{"formula": "RaFe₂F₇", "sg": "P1̄, no. 2", "xc": "r²SCAN+U", "electron DOS effective mass [m0]": 21, "effective density of states in the conduction band at 300 K [per cm³]": 2.4e+21, "spacing of the two lowest conduction bands in the spin channel of the CBM [eV]": 0.00, "separation between the spin-up and spin-down conduction band minima [eV]": 2.97, "effective hole mass for density of states calculations [m0]": 19, "NV (300 K) [per cm³]": 2.1e+21}
{"formula": "Hf₂ON₂", "sg": "P2/c, no. 13", "xc": "r²SCAN", "electron DOS effective mass [m0]": 4.5, "effective density of states in the conduction band at 300 K [per cm³]": 2.4e+20, "energy separation to the next conduction band [eV]": 0.06, "valence-band hole effective mass [m0]": 1.2, "effective hole mass for density of states calculations [m0]": 2.8, "NV (300 K) [per cm³]": 1.2e+20}
{"formula": "K₃PaSe₄", "sg": "Cmmm, no. 65", "xc": "r²SCAN+rVV10", "electron DOS effective mass [m0]": 16, "effective density of states in the conduction band at 300 K [per cm³]": 1.5e+21, "energy separation to the next conduction band [eV]": 0.01, "valence-band hole effective mass [m0]": 1.4, "effective hole mass for density of states calculations [m0]": 1.4, "NV (300 K) [per cm³]": 4e+19}
{"formula": "Fr2MnBr4", "sg": "P21/m", "xc": "r²SCAN+U+rVV10", "electron DOS effective mass [m0]": 0.35, "effective density of states in the conduction band at 300 K [per cm³]": 5.2e+18, "spacing of the two lowest conduction bands in the spin channel of the CBM [eV]": 0.42, "valence-band hole effective mass [m0]": 4.1, "effective hole mass for density of states calculations [m0]": 5.3, "NV (300 K) [per cm³]": 3.1e+20}
{"formula": "MgNi4CoO8", "sg": "P-1", "xc": "r²SCAN+U", "electron DOS effective mass [m0]": 0.55, "effective density of states in the conduction band at 300 K [per cm³]": 1e+19, "spacing of the two lowest conduction bands in the spin channel of the CBM [eV]": 0.43, "separation between the spin-up and spin-down conduction band minima [eV]": 0.17, "valence-band hole effective mass [m0]": 2.0, "effective hole mass for density of states calculations [m0]": 1.4}
{"formula": "Rb₅ClF₄", "sg": "C2/m, no. 12", "xc": "r²SCAN+rVV10", "electron DOS effective mass [m0]": 0.47, "effective density of states in the conduction band at 300 K [per cm³]": 8e+18, "energy separation to the next conduction band [eV]": 1.79, "valence-band hole effective mass [m0]": 3.8, "effective hole mass for density of states calculations [m0]": 8.4, "NV (300 K) [per cm³]": 6.1e+20}
{"formula": "SrCa₂Ti₂O₇", "sg": "P4₂/mnm, no. 136", "xc": "r²SCAN", "electron DOS effective mass [m0]": 1.3, "effective density of states in the conduction band at 300 K [per cm³]": 3.8e+19, "energy separation to the next conduction band [eV]": 0.00, "valence-band hole effective mass [m0]": 6.2, "effective hole mass for density of states calculations [m0]": 9.0, "NV (300 K) [per cm³]": 6.8e+20}
{"formula": "LaY₃O₆", "sg": "Ia3̄, no. 206", "xc": "r²SCAN", "electron DOS effective mass [m0]": 0.57, "effective density of states in the conduction band at 300 K [per cm³]": 1.1e+19, "energy separation to the next conduction band [eV]": 0.12, "valence-band hole effective mass [m0]": 3.3, "effective hole mass for density of states calculations [m0]": 9.0, "NV (300 K) [per cm³]": 6.8e+20}